Within r2SCAN, lithium barium yttrium telluride (LiBaYTe₃) (space group Cmcm, no. 63) is found to have a density of 5.22 g/cm³, an energy above competing phases of -15 meV/atom and a cohesive energy of 4.17 eV/atom.